| formula | case | method | remark | isotropic ²⁹Si hyperfine coupling a [MHz] | axial ²⁹Si hyperfine coupling b (A∥ = a + 2b) [MHz] |
|---|---|---|---|---|---|
| Si-I | C interstitial, charge +1, spin 1/2, about C2v symmetry, nucleus: Si with 1 C at 1.85 Å and 3 Si at 2.34 to 2.45 Å, 1.85 Å from the atom with the most spin, mean of 2 alike | PBEsol on HSE06 geometries | another electronic state than HSE06's; the isotropic part lacks core polarization | 8.43 | 0.73 |